First-principles data

HSE06 run on N_O near the a-SiO2/a-InGaZnO4 interface, z = 2.5 Å into a-InGaZnO4 (z = 0 at interface 1), bonding neighbors: 1 Ga, 1 In, 1 Zn (remark: one site in one model; a metastable level; the glass itself may hold the carrier; a nearby site is lower; a lower state of another sort isn't counted; includes a wider rearrangement of the stack; not converged with the cell's size; an unsure charge correction; this method missed its lab check) finished: transition level above valence band of amorphous InGaZnO4 (+4/+3) = 1.88 eV, transition level below conduction band of amorphous InGaZnO4 (+4/+3) = 0.75 eV, transition level above valence band of amorphous SiO2 (+4/+3) = 2.25 eV, transition level below conduction band of amorphous SiO2 (+4/+3) = 5.22 eV